| Crystal | Symmetry | System | Theory | Remark | Calculated band gap [eV] | expt. |
|---|---|---|---|---|---|---|
| Co6HfZr2Si6 | #12 | +1.6% equibiaxial strain in (001) | r2SCAN | - | 0.00 | - |
| AlB5N6 | #189 | under an applied pressure of 0.5 GPa | LDA | - | 3.66 | - |
| Mg4GeSiO8 | #156 | +2.25% equibiaxial strain in (10-10) | PBE0@PBE | - | 6.32 | - |
| SiGe | P3m1 | -0.75% uniaxial strain along [0001] | PBEsol | doubtful: the gap is so narrow that the bands may be crossed or inverted | 0.14 | Si0.5Ge0.5 (alloy, amorphous): optical gap 1.45 eV (film, hydrogenated a-Si,Ge:H, about 50 at.% Ge, glow discharge, Tauc plot) |
| 2H-SiC | P63mc | - | GW (G₀W₀@PBE) | - | 3.07 | band gap 3.2 eV (2H) |
| HfNiSi | F-43m | -2.25% biaxial strain in the (001) plane | GW (G₀W₀@PBE) | - | 1.20 | - |
| TaNbO5 | #31 | -1.5% equibiaxial strain in (001) | optB88-vdW | - | 2.06 | - |
| hexagonal diamond Sn | #194 | - | revPBE | - | 0.00 | Sn (α, Fd-3m): band gap 0.0 eV (0 K) |
| MnCoB | Fmmm | - | PBE | - | 0.00 | - |
| GaAlNP | Pmc21 | - | LDA | - | 0.64 | - |
| Cd3STe2 | #139 | - | PBE | - | 0.00 | - |
| LaOF | #166 | constrained to the YOF lattice | HSE03 | - | 5.75 | - |